Simulation summary

BaSnS2 (Pnma) by r2SCAN+rVV10 => formation energy from the elements -1.47 eV per atom